DFT results

- Si2WZr2 (P4/mbm): DFT-r2SCAN phonon-induced electrical resistivity parallel to the basal plane at 300 K 43.32 uOhm cm, phonon-limited resistivity along the c axis at 300 K 52.65 uOhm cm, λe-ph 0.258, mean free path le of conduction electrons at 300 K 8.081 nm
- Al2Pt3Sr (P6/mmm), at the lattice parameters of LaPt3Al2: DFT-r2SCAN phonon-induced electrical resistivity parallel to the basal plane at 300 K 27.33 uOhm cm, phonon-limited resistivity along the c axis at 300 K 4.620 uOhm cm, λe-ph 0.297, mean free path le of conduction electrons at 300 K 15.03 nm
- CaLuZn (I4mm), at the lattice parameters of CaLaZn: DFT-r2SCAN phonon-induced electrical resistivity parallel to the basal plane at 300 K 35.57 uOhm cm, phonon-limited resistivity along the c axis at 300 K 27.02 uOhm cm, λe-ph 0.316, mean free path le of conduction electrons at 300 K 5.997 nm
- Au (Fm-3m), +1.5% uniaxial strain along [111]: DFT-r2SCAN (remark: doubtful: the cell may not be fully relaxed) phonon-induced electrical resistivity parallel to the basal plane at 300 K 2.833 uOhm cm, phonon-limited resistivity along the c axis at 300 K 3.057 uOhm cm, λe-ph 0.213, mean free path le of conduction electrons at 300 K 30.45 nm [lab value: unstrained Au (Fm-3m): resistivity = 2.3 μΩ cm (298 K), electron–phonon coupling constant = 0.13 (femtosecond pump-probe reflectivity); unstrained Au (fcc, Fm-3m): resistivity = 2.3 μΩ cm (293 K)]
- ScSe2Y (R3m): DFT-PBEsol (remark: doubtful) phonon-induced electrical resistivity parallel to the basal plane at 300 K 37.25 uOhm cm, phonon-limited resistivity along the c axis at 300 K 76.32 uOhm cm, λe-ph 0.162, mean free path le of conduction electrons at 300 K 10.50 nm
- AuGaMg2Sr (I4mm): DFT-r2SCAN phonon-induced electrical resistivity parallel to the basal plane at 300 K 20.96 uOhm cm, phonon-limited resistivity along the c axis at 300 K 15.30 uOhm cm, λe-ph 0.477, mean free path le of conduction electrons at 300 K 6.746 nm
- C2GeInTi4 (P-6m2): DFT-r2SCAN phonon-induced electrical resistivity parallel to the basal plane at 300 K 16.53 uOhm cm, phonon-limited resistivity along the c axis at 300 K 38.43 uOhm cm, λe-ph 0.271, mean free path le of conduction electrons at 300 K 9.477 nm
- AgAl (I41/amd): DFT-PBEsol phonon-induced electrical resistivity parallel to the basal plane at 300 K 8.783 uOhm cm, phonon-limited resistivity along the c axis at 300 K 10.88 uOhm cm, λe-ph 0.482, mean free path le of conduction electrons at 300 K 9.471 nm
- TiPtRhZn (I-4m2): DFT-r2SCAN phonon-induced electrical resistivity parallel to the basal plane at 300 K 38.18 uOhm cm, phonon-limited resistivity along the c axis at 300 K 4.662 uOhm cm, λe-ph 0.218, mean free path le of conduction electrons at 300 K 12.19 nm
- B4HfY (P6/mmm), superlattice period 1 + 1: DFT-r2SCAN phonon-induced electrical resistivity parallel to the basal plane at 300 K 7.445 uOhm cm, λe-ph 0.276, mean free path le of conduction electrons at 300 K 16.71 nm
- PtGa (P63/mmc), on the lattice of PtSn: DFT-PBEsol phonon-induced electrical resistivity parallel to the basal plane at 300 K 12.91 uOhm cm, phonon-limited resistivity along the c axis at 300 K 29.00 uOhm cm, λe-ph 0.510, mean free path le of conduction electrons at 300 K 9.070 nm
- AgCu2 (I4/mmm): DFT-PBEsol phonon-induced electrical resistivity parallel to the basal plane at 300 K 2.402 uOhm cm, phonon-limited resistivity along the c axis at 300 K 2.412 uOhm cm, λe-ph 0.150, mean free path le of conduction electrons at 300 K 33.04 nm
- Al3CuNiPt (P4mm): DFT-r2SCAN phonon-induced electrical resistivity parallel to the basal plane at 300 K 10.61 uOhm cm, phonon-limited resistivity along the c axis at 300 K 16.60 uOhm cm, λe-ph 0.486, mean free path le of conduction electrons at 300 K 13.20 nm
- C2NbTi (P4/mmm): DFT-r2SCAN phonon-induced electrical resistivity parallel to the basal plane at 300 K 18.77 uOhm cm, phonon-limited resistivity along the c axis at 300 K 16.75 uOhm cm, λe-ph 0.575, mean free path le of conduction electrons at 300 K 5.668 nm
- Cu3Te2 (P-3m1): DFT-r2SCAN phonon-induced electrical resistivity parallel to the basal plane at 300 K 17.89 uOhm cm, phonon-limited resistivity along the c axis at 300 K 26.46 uOhm cm, λe-ph 0.317, mean free path le of conduction electrons at 300 K 9.229 nm
- RhTa2 (I4/mcm), at the lattice parameters of Ta2Co: DFT-PBEsol phonon-induced electrical resistivity parallel to the basal plane at 300 K 36.54 uOhm cm, phonon-limited resistivity along the c axis at 300 K 34.06 uOhm cm, λe-ph 0.432, mean free path le of conduction electrons at 300 K 4.662 nm